compound, symmetry, case, functional, remark, result
hexagonal Co₇Rh₃, No. 187, "Co-site Ru (site 2 of 4), dopant: Ru, 4.76%", DFT-r2SCAN, -, DOS near EF (about ±0.4 eV) 0.852 states/eV per atom; spin polarization around the Fermi energy -48.48 %; net spin magnetic moment per cell 43.94 Bohr magnetons; largest local magnetic moment (spin contribution) 2.043 Bohr magnetons
Ti2Pt, I4/mmm, -, EAM (force field), without LO-TO splitting, highest phonon wavenumber at q = 0 (without LO–TO splitting) 262 1/cm
cubic Mg₂Ge, -, "Mg-site Mo, 1/32 substitution", PET-OMat-S (machine-learned potential), -, substitution energy 2.4 eV
monoclinic GaCuPt₄, No. 12, -, mBEEF, -, DOS near EF (about ±0.2 eV) 0.475 states/eV per atom